Simulation summary

Q: What does r2SCAN-D4/SMD//B3LYP-D4 give for HO₂⁻ attack on the Ti-N bond of Ti(OH)₃-NHTi(OH)₃ in water, with the O-O bond of HO₂⁻ kept intact (cluster model of an oxidised Ti nitride surface) (pathway with the entering group first bound to the metal, at 1 M etchant with 3 more explicit waters) (remark: this method missed its lab check; includes the metal's uptake of water; the metal may hold too few waters; forms with a further bridge, which can be much lower, were left out)?
A: The Gibbs free energy of the reactant complex relative to the separated reactants at 25 °C is -72.7 kJ mol⁻¹, the Gibbs free energy of the first transition state (Ti-O bond formation) relative to the separated reactants at 25 °C is -61.5 kJ mol⁻¹, the Gibbs free energy of the first intermediate (bond intact, new non-water ligand on the metal) relative to the separated reactants at 25 °C is -67.1 kJ mol⁻¹, the relative free energy of the bond-intact second intermediate bearing a new non-aqua ligand on the metal (25 °C, sum of isolated reactants set to zero) is -99.0 kJ mol⁻¹, the TS3 free energy referenced to the free reactants (H transfer, 25 °C) is -105.8 kJ mol⁻¹ and the Gibbs free energy of the third intermediate (bond intact, new non-water ligand on the metal) relative to the separated reactants at 25 °C is -120.7 kJ mol⁻¹.

Task: estimate the LC-ωPBE-D3(BJ)/SMD//B3LYP-D4 result for the oxidative attack of H₂O₂ on the Ga–P bond of the Ga(OH)₂(H₂O)–PH₂ cluster model of GaP in water (no extra waters treated explicitly, 1 molar etchant, oxidation in multiple steps) (remark: this method missed its lab check; includes the metal's uptake of water; the metal may hold too few waters).
Answer: Gibbs free energy of the reactant complex relative to the separated reactants at 25 °C 8.9 kJ mol⁻¹, Gibbs energy of the first transition state relative to the separated reactants (Ga-O forms, Ga-O breaks and H transfer, 25 °C) 67.3 kJ/mol, Gibbs free energy of the first intermediate (bond intact, new non-water ligand on the metal) relative to the separated reactants at 25 °C 13.6 kJ mol⁻¹, Gibbs free energy change from the isolated reactants to the second transition state (involving 3 H transfers) at 25 °C 80.2 kJ mol⁻¹, relative free energy of the bond-intact second intermediate bearing a new non-aqua ligand on the metal (25 °C, sum of isolated reactants set to zero) 17.8 kJ mol⁻¹ and relative free energy of the third TS with respect to the separated reactants, P-O forms, Ga-P breaks, O-O breaks and H transfers, 25 °C 117.0 kJ mol⁻¹